First-principles data

With r²SCAN, we obtain for Ti on In2AsP(001) a specific interface energy γi of -1.23 J/m2.

With r2SCAN+rVV10 with HSE06 band edges, we obtain for cubic AcH₂ (110) on orthorhombic Zn₂SnO₄ (010) [spinel (110)] (remark: this method failed a lab check: a barrier's change between two metals on one substrate) an n-SBH of 0.63 eV and a p-SBH of 2.19 eV.

With r2SCAN+rVV10 with HSE06 band edges, we obtain for a Nb (110)/KBr (001) (rock salt structure) stack an n-SBH of 1.28 eV.

Calculations on cubic YSe (100)/L12 ScRh₃ (100) with r2SCAN+rVV10 yield an ideal work of separation (W_sep) of 3.22 J/m2, a shortest distance across the interface of 2.89 Å and a CPD of -1.79 eV.

Calculations on P_Si at the ZrSi₂(010)/Si(001) interface (at a coverage of 1.69 × 10¹⁴ atoms cm⁻²) with r²SCAN (remark: an idealized interface; this method failed its lab check) yield a ΔΦBn (doped − undoped) of -0.05 eV.

Calculations on a TiAl (101)/Si₃N₄ (0001) (β-silicon nitride structure) stack with r2SCAN+rVV10 yield a metal–substrate distance of 1.84 Å.

With r2SCAN+rVV10, we obtain for monolayer phosphorene on TaN(110) (remark: the sheet didn't stay whole) an unrelaxed work of adhesion of 2.602 J/m2, an interlayer spacing at the contact of 2.413 Å, a contact work function of 4.354 eV and a change in vacuum level upon adsorption of the 2D material of 0.203 eV.

With r2SCAN+rVV10, we obtain for Fm-3m Au(111) on Pnma TlAgTe(001) a shortest distance across the interface of 2.83 Å and an interfacial dipole of 1.23 eV.

Calculations on the WSi₂/CdS (0001̄) interface with r²SCAN yield a specific interface energy γi of 1.63 J/m2.

Calculations on δ-NbN (100)/cubic ZrRu (110) with r2SCAN+rVV10 yield an ideal work of separation (W_sep) of 3.29 J/m2, a shortest distance across the interface of 2.38 Å and a CPD of -1.07 eV.

With dielectric-dependent PBE0, we obtain for amorphous Hf0.6Si0.4O1.22N0.52 on 4H-SiC (remark: a learned potential made the glass) a calculated dielectric film band gap (Eg) of 5.153 eV.

Calculations on a Rh (001)/La₂O₃ (0001) (A-type sesquioxide structure) stack with r2SCAN+rVV10 with HSE06 band edges yield an n-SBH of 2.40 eV.

Calculations on hexagonal Pm (0001)/tetragonal YSi₂ (103) with r2SCAN+rVV10 yield an ideal work of separation (W_sep) of 2.31 J/m2, a shortest distance across the interface of 2.84 Å and a CPD of -0.93 eV.

Calculations on the Au(Ta) alloy at 700 K with r²SCAN yield a ΔG_seg at grain boundaries of -0.162 eV, a most negative segregation energy of -0.235 eV and a solute-induced volume change ΔV per solute atom of 0.408 Å^3.

Calculations on the Ba₀.₅Pb₀.₅Sn₀.₅Ti₀.₅O₃/SrZrO₃ heterojunction, strained to Ba₀.₅Pb₀.₅Sn₀.₅Ti₀.₅O₃ (001) with a dielectric-dependent hybrid with spin–orbit coupling (remark: this method failed a lab check: barrier for electrons) yield a conduction band offset ΔEc (positive if lower in the first layer) of 1.113 eV.

Calculations on tetragonal NbAs (101) on SiC (110) (F4̄3m) with r2SCAN+rVV10 with HSE06 band edges (remark: this method failed a lab check: a barrier's change between two metals on one substrate) yield an n-SBH of 0.53 eV and a p-SBH of 1.69 eV.